{"compound": "aluminum nitride", "space_group": "P6_3mc", "system": "ordered Sn-for-Al substitution (1 per 8 Al sites), wurtzite, charge-neutral Al7SnN8 supercell, space group P3m1, uniaxial tension along [0001], other stress components relaxed", "method": "DFT (r2SCAN)", "remark": "run without spin, though a magnetic state lies lower at the highest stress", "length of the most stretched Al–N bond at 11.2% tensile strain [angstrom]": 2.300, "length of the most stretched Al–N bond at 11.9% tensile strain [angstrom]": 2.359, "length of the most stretched Al–N bond at 12.5% tensile strain [angstrom]": 2.502}